- tetragonal Be2TeSe (I-42d), N-for-Se substitution (N_Se), optimal growth conditions for forming the defect: r2SCAN with HSE06 band edges midgap formation energy 1.23 eV
- triclinic Ge4SeS3 (P-1), S on the Ge site (S_Ge), 2i, frac. coords. 0.24 0.86 0.37, growth conditions minimizing the defect's E_form: r2SCAN+rVV10 with HSE06 band edges midgap formation energy 1.79 eV